At the r2SCAN level, the V_C-B_C associate in 4H-SiC (most stable configuration on the diffusion path) (remark: a rival form or path lies close; not checked against measurements) shows a relaxation volume (charge +1, Fermi level at the valence band top) of 4.4 Å³ and a relaxation volume (charge +1, Fermi level at the conduction band bottom) of 4.8 Å³.
According to DD-RSH-CAM, an In_Hf center in HfZrO₄ [P1̄, No. 2] (alloy with ordered site occupancies) has a distance from the In atom to its nearest neighbour, O (charge -1) of 2.10 Å and a displacement of the In atom from the lattice site (charge -1) of 0.05 Å.
At the a collision-limit estimate on ωB97M(2)//PBE0-D3(BJ) with Lindemann falloff level, the gas-phase reaction RhCl(CO)2 → Rh(CO)2 + Cl (remark: not checked against measurements) shows a log10 of an upper bound on the rate constant in s⁻¹ (300 °C, in 100 Pa of N2) of -16.9.
According to LAK + Boltzmann transport with a constant relaxation time, LaMg₂Ni [Cmcm, No. 63] (r²SCAN geometry, a < c < b setting) (remark: the same calculation in r2SCAN missed its lab check on Hall coefficients for a constant mean free path; a component's sign depends on the scattering that is assumed; so anisotropic that a polycrystal's value can lie far from the mean) has an ordinary weak-field Hall coefficient at 295 K (negative if electron-like) (field along a) of 7.79 ×10⁻¹⁰ m³/C, an ordinary weak-field Hall coefficient at 295 K (negative if electron-like) (field along b) of -0.232 ×10⁻¹⁰ m³/C, an ordinary weak-field Hall coefficient at 295 K (negative if electron-like) (field along c) of -5.66 ×10⁻¹⁰ m³/C and an ordinary weak-field Hall coefficient at 295 K (negative if electron-like) (averaged over directions) of 0.633 ×10⁻¹⁰ m³/C.
According to RPBE ΔSCF on r2SCAN+rVV10 geometries, a surface Al atom (bonded to 6 Ru and 3 Al, and to N of the adsorbate; 0.1 Å above the adsorbate-free surface's top heavy atom) beside intact adsorbed NH on bare RuAl (110) substrate (adsorbed at a surface density of 1.00 × 10¹⁴ per cm²) (remark: its lab check passed, but had no case like this) has a core-level Al 2p3/2 binding-energy shift (relative to the substrate's own line) of 0.40 eV.
According to RPBE-D3//r2SCAN+rVV10, Sn(NMe2)4 adsorbed on bare α-quartz SiO2(0001), closed by siloxane bridges (molecular adsorbate, areal density 0.70 nm⁻²) (remark: not checked against measurements) has an adsorption energy (negative if bound) of -0.69 eV.
At the r2SCAN+rVV10 level, the reaction Si-H + H2S → Si-SH + H2 of one molecule with one Si-H bond in hydrogenated amorphous silicon carbonitride (SiCN:H) with 39% H (modelled as Si36N22C28H54) (at one 1.5 Å bond picked as typical, with the attacked Si bonded to 1 H, 1 N and 2 C, and the leaving H to 1 Si, at the transition state) (remark: the glass is a bond-switching model) shows a Bader charge of the attacked Si of 2.67 e, a Bader charge of the leaving H of -0.49 e, a Bader charge of the molecule's S of -0.37 e and a Bader charge of the transferred H of 0.21 e.
According to r2SCAN + T-matrix and Boltzmann transport, a Ga_Al center in α-Al₂O₃ (orientationally averaged, 1×10²⁰ cm⁻³ defects in the -2 charge state, Ga displaced from the lattice site on relaxation, without phonon–carrier scattering) (remark: this method missed its lab check on dopants that give free carriers; the defect's scattering is probably a little low; may not be converged in the phonon mesh) has a reduction of the lattice thermal conductivity at 300 K of 32 % and an added thermal resistivity at 300 K of 12 m K/kW.
According to transition-state theory on ωB97M-V//r2SCAN+rVV10 with a CCSD(T) cluster correction, the reaction Si-H* + Si(nPr)Cl3 → Si-Si(nPr)Cl2* + HCl (ligand exchange on a hydrogen-ended surface) on Si(100)-(2×1), with one H on each dimer atom (1.18 nm² cell) (remark: not checked against measurements; another reaction may be faster) has a log10 of the rate of crossing the barrier in s⁻¹ (from the gas at 1 Torr, per free site, 100 °C) of -21.5, a log10 of the rate of crossing the barrier in s⁻¹ (from the gas at 1 Torr, per free site, 200 °C) of -16.9, a log10 of the rate of crossing the barrier in s⁻¹ (from the gas at 1 Torr, per free site, 300 °C) of -13.9, a log10 of the rate of crossing the barrier in s⁻¹ (from the gas at 1 Torr, per free site, 400 °C) of -11.8, a log10 of the rate constant of crossing the barrier in s⁻¹ (from the adsorbed state, 100 °C) of -14.3 and a log10 of the rate constant of crossing the barrier in s⁻¹ (from the adsorbed state, 200 °C) of -8.7.
At the HSE06 (partly with r2SCAN force constants) + T-matrix and Boltzmann transport level, a Feᵢ center in cubic diamond (C) (q = -1, 1 unpaired spin, defect density 1e20 cm⁻³, without phonon-carrier scattering) (remark: the same calculation in r2SCAN missed its lab check on dopants that give free carriers; leaves out scattering by the defect's spin or reorientation; rough, as its spin state depends on the k-points) shows a lattice thermal conductivity at 200 K of 420 W/(m K), a lattice thermal conductivity at 400 K of 294 W/(m K) and a lattice thermal conductivity at 600 K of 290 W/(m K).
According to transition-state theory on rev-vdW-DF2//r2SCAN+rVV10, the reaction O-H* + Hf(NMe2)4 → O-Hf(NMe2)3* + HNMe2 (Hf(NMe2)4 = tetrakis(dimethylamido)hafnium) at a full inhibitor layer of butanal (bound by butanal + H* → C4H9O*; 3.0 per nm²) on hydroxylated m-ZrO₂(1̄11) with 4.5 bridging OH/nm² (supercell area 1.33 nm², p_gas = 10 Pa) (remark: not checked against measurements; an unconfirmed saddle; with estimated vibrations) has a log10 of the rate constant of the reaction from the adsorbed state in s⁻¹ (250 °C) of -3.9.
At the RPBE level, a single Ru adatom at a triangular-microfacet step edge (B step) on the (111) face of Ni (remark: the same calculation in r2SCAN+rVV10 missed its lab check on metal adatoms; the adatom is metastable, as it's lower once it enters or rearranges the surface) shows an adsorption energy at the step's foot, from the free atom (negative if bound) of -4.794 eV.
At the r2SCAN+rVV10 level, an O vacancy near the interface of HfO₂/SiO₂ on the Si(001) substrate (2.6 Å into the amorphous SiO2 from interface 1, the upper (001) face of Si against SiO2, total charge 0, reaction: among the atoms of Si-Si + HF, a step that breaks F-H and forms Hf-O, O-Hf, Si-H and Si-F) (remark: one path at one site in one model; not checked against measurements) shows an energy of the final state relative to the neutral site alone and HF in the gas of -3.64 eV.
According to r2SCAN+rVV10, polar Pca2₁ orthorhombic Hf₀.₅Zr₀.₅O₂ (+3% biaxially strained (111) film, disorder represented by a single Hf₁₆Zr₁₆O₆₄ SQS, concerted polarization flip via Pbcm as the oxygens pass between cations from one side of their plane to the other) has a mean travel of the anions relative to the cations of 0.788 Å and an effective charge of an anion over its travel of -2.04 e.
According to rev-vdW-DF2, the reaction cyclo[CH2CH2CH2CH2CH2CH2]* → cyclo[CH2CH2CH2CH2CH2CH]* + H* on Mo/N-terminated β-Mo2N(001) (remark: not checked against measurements) has a reaction energy (each species adsorbed separately) of -0.13 eV.
At the r2SCAN+rVV10 level, the reaction Si2H5* + H* → SiH2* + SiH4(g) (elimination from an adsorbed fragment; the group's SiH3 leaves with the other site's H, and its Si atom bonds to that site) at two bonded surface atoms (Ge-Si2H5 and Ge-H) on otherwise H-passivated Si(110) surface (computational cell spanning 1.25 nm^2) shows a length of the new Si-Ge bond in the product of 2.35 Å.
According to scalar-relativistic ωB97M-V, an isolated La⁰–Tl⁰ atom pair (lowest-energy electronic solution found, vs. two non-interacting atoms) (remark: not checked against measurements) has an interaction energy (0.9 Å apart) of 588.2 eV, an interaction energy (1 Å apart) of 371.5 eV and an interaction energy (1.1 Å apart) of 238.2 eV.
At the scalar-relativistic PBE0 level, an isolated pair of neutral Kr and Nb atoms (lowest electronic state found, relative to the separate atoms) (remark: not checked against measurements) shows an interaction energy (0.3 Å apart) of 9261.8 eV, an interaction energy (0.35 Å apart) of 6174.4 eV, an interaction energy (0.4 Å apart) of 4315.5 eV, an interaction energy (0.45 Å apart) of 3151.2 eV, an interaction energy (0.5 Å apart) of 2268.8 eV and an interaction energy (0.6 Å apart) of 1222.4 eV.
According to transition-state theory on rev-vdW-DF2//r2SCAN+rVV10 (no better than guessing on published processes), the initial uptake of MoO2Br2 with no inhibitor on bare molybdenum(110) versus amorphous SiO₂, OH coverage 4.1 nm⁻² (precursor pressure of 10 Pa) (remark: this method missed its lab check on sticking probabilities; first steps on ideal surfaces, not a film's selectivity; one patch of a glass that a learned potential made; the limits are for a further step that takes 1 s or no time; the slab has a lower form; this approach missed its lab check on selectivity; uptake on Mo(110) may be too high) has a lower limit of log10 of the uptake rate on Mo(110) over that on SiO2 (250 °C) of 3.4, a lower limit of log10 of the uptake rate on Mo(110) over that on SiO2 (400 °C) of 3.8, a lower limit of log10 of the uptake rate on Mo(110) over that on SiO2 (550 °C) of 4.0, a upper limit of log10 of the uptake rate on Mo(110) over that on SiO2 (250 °C) of 6.5, a upper limit of log10 of the uptake rate on Mo(110) over that on SiO2 (400 °C) of 6.2 and a upper limit of log10 of the uptake rate on Mo(110) over that on SiO2 (550 °C) of 6.0.
At the r2SCAN+rVV10 level, P42/nmc tetragonal HfO₂, Ca on 6.25% of cation sites, compensating O vacancies on 3.12% of O sites (polar-phase (111) in-plane lattice, ε∥ = 0%, this phase in its lowest-energy epitaxial orientation, single quasirandom Hf₃₀Ca₂O₆₂ supercell) (remark: not checked against measurements; the tetragonal cell is distorted, and is tetragonal only on average) shows a shortest edge of the pseudocubic cell of 5.092 Å, a middle edge of the pseudocubic cell of 5.116 Å and a longest edge of the pseudocubic cell of 5.146 Å.
According to PBEsol ΔSCF on r2SCAN+rVV10 geometries, a Si atom (in C3H9Si; bonded to 3 C, and to Si of the surface) of reacted SiMe3Cl (split into C3H9Si (on Si) and Cl (on Si)) on pristine NiSi(010) in the Pnma setting with b as the smallest lattice parameter (adsorbed at a surface density of 0.89 × 10¹⁴ per cm²) (remark: not checked against measurements; the thin slab distorts; the surface is metastable, as it has a lower form; other products may be lower) has a core-level Si 2p3/2 binding-energy shift (relative to Si bonded to 3 C and Cl in gaseous SiMe3Cl, after adding the adsorbate-free surface's work function) of -2.67 eV.
According to HSE06 (partly with r2SCAN force constants) + T-matrix and Boltzmann transport, a N_O center in ZnO (defects of charge -1, no scattering by free electrons or holes, mean over crystal directions) (remark: the same calculation in r2SCAN missed its lab check on dopants that give free carriers; the defect's scattering is probably a little low) has a lattice thermal conductivity at 300 K (1e17 defects/cm³) of 54.1 W/(m K), a lattice thermal conductivity at 300 K (1e18 defects/cm³) of 54.1 W/(m K), a lattice thermal conductivity at 300 K (1e19 defects/cm³) of 53.8 W/(m K), a lattice thermal conductivity at 300 K (1e20 defects/cm³) of 51.1 W/(m K) and a lattice thermal conductivity at 300 K (1e21 defects/cm³) of 37.4 W/(m K).
According to transition-state theory on r2SCAN+rVV10, the reaction AlCl3 → AlCl2* + Cl* on clean copper (111) surface (supercell area 0.88 nm², p_gas = 10 Pa) (remark: this method missed its lab check on sticking probabilities; the product can fall back, so it assumes a further step that takes 1 s) has a log10 of the net rate per site in s⁻¹, ignoring competing reactions (150 °C) of -0.4, a log10 of the net rate per site in s⁻¹, ignoring competing reactions (250 °C) of -0.3, a log10 of the net rate per site in s⁻¹, ignoring competing reactions (350 °C) of -0.3 and a log10 of the net rate per site in s⁻¹, ignoring competing reactions (450 °C) of -1.3.
At the HSE06-D3(BJ)//r2SCAN+rVV10 level, the reaction Hf* + 4 Cl* + 2 PMe3(g) → Hf vacancy + HfCl4(PMe3)2(g) at a top Hf atom (originally bonded to 4 O and 3 Cl) on chlorine-terminated m-HfO₂(1̄11) with a Cl surface density of 9.2 nm⁻² (in-plane supercell area: 1.31 nm2) (remark: not checked against measurements; includes the strain of a crowded layer; may include a rearrangement of the surface) shows an overall reaction energy per atom removed of -0.30 eV.
At the PBEsol level, randomly distributed Si vacancies in TiSi [Pnma, No. 62] (3.1 defects per 100 lattice sites, i.e. 6% of the Si sublattice) shows a typical distance from Si to the nearest Si of 2.38 Å, a typical distance from Si to the nearest Ti of 2.54 Å and a typical distance from Ti to the nearest Ti of 3.15 Å.
According to TASK on r2SCAN geometries, 4H-SiC (P63mc) with a substitutional Al concentration of 3.0×10²¹/cm³ (6.25% of Si lattice sites) (ordered array of neutral impurities on hexagonal (h) sites, 4 nearest-neighbor C, pure host's r2SCAN lattice, local symmetry 3m, spin-orbit coupling neglected) (remark: the same calculation in HSE06 missed its lab check; another form is close in energy, and other methods may prefer it) has an optical effective mass (undoped host with as many holes in rigid bands) of 1.08 m_e and a unscreened plasma energy (undoped host with as many holes in rigid bands) of 1.97 eV.
At the optB88-vdW//r2SCAN+rVV10 level, the reaction [C2F3O2]* + Ru(tmm)(CO)3 → [C2F3O2]Ru(tmm)(CO)2* + CO (Ru(tmm)(CO)3 = tricarbonyl(trimethylenemethane)ruthenium) at a full inhibitor layer of CF3COOH (bound by CF3COOH → C2O2F3* + ½ H2; 6.3 per nm²), less one molecule per cell, on bare Ru(0001) (1.57 nm² cell) (remark: not checked against measurements) shows a reaction energy (from the separated reactants to the adsorbed products) of 2.03 eV.
At the DD-r2SCAN level, Mg on Si's site next to a vacancy of N in beta-Si3N4 [P63/m] (on the N site with 3 Si neighbours at a mean 1.73 Å, net spin 1 μB at charge 0 and 0 μB at charge -1) (remark: one charge is never the lowest (negative U); from an extrapolated curve; such values missed their lab check) shows a relaxation energy (charge 0, from the geometry of charge -1) of 1.45 eV and a Huang Rhys factor (charge 0, from the geometry of charge -1) of 40.
According to B2GP-PLYP-D3(BJ)//ωB97X-D3(BJ), the dissociative attachment of a free electron to POBr (gas phase, products PBr⁻ and O) (remark: not checked against measurements) has a thermochemical threshold energy at 0 K of 5.16 eV.
At the r2SCAN-D4//ωB97X-D3(BJ) level, the gas-phase dissociative electron attachment e⁻ + LiMe → Li⁻ + CH3 (remark: not checked against measurements) shows a thermochemical threshold energy at 0 K of 1.32 eV.
According to r2SCAN, P21/c monoclinic ZrO₂ with 12.5% La and 6.25% Ti cation-site substitution and 3.12% compensating O-site vacancies (0 GPa, Zr₂₆La₄Ti₂O₆₂ quasirandom supercell, single configuration) (remark: not checked against measurements) has a calculated band gap (counting any defect levels) of 3.38 eV.
According to r2SCAN, YCo2Si2 [I4/mmm] (r2SCAN structure) has a ballistic conductance per area (across the (001) plane) of 0.594 ×10¹⁵ S/m², a ballistic conductance per area (across the (100) plane) of 0.437 ×10¹⁵ S/m², a ballistic conductance per area (across the (110) plane) of 0.426 ×10¹⁵ S/m², a ballistic conductance per area (across the (101) plane) of 0.470 ×10¹⁵ S/m² and a ballistic conductance per area (across the (111) plane) of 0.451 ×10¹⁵ S/m².